Within r²SCAN+rVV10, Ag2HgSnTe3S (Cm) is found to have a ρ_calc of 6.44 g/cm3, an energy relative to competing phases of 46 meV/atom and a cohesive energy per atom of 2.81 eV/atom.
Within DFT (r2SCAN), Sc2InSe4 (C2/m) is found to have a ρ_calc of 4.81 g/cm3, an energy relative to competing phases of 71 meV/atom and a cohesive energy per atom of 4.47 eV/atom.